Simulation summary

We ran DFT-PBEsol on α-Ti [P63/mmc] and found that its resistivity times mean free path, ρλ (along c) is 9.692 10⁻¹⁶ Ω m².

When ordered RuGe0.5Si0.5 [P4/mmm] (under biaxial strain of -2% in the (110) plane) is calculated with DFT-PBE, the density of states within about 0.2 eV of the Fermi level is 0.155 states/eV per atom, the energy relative to the unstrained cell is 12.62 meV/atom and the mean in-plane stress, positive in tension is -7.948 GPa.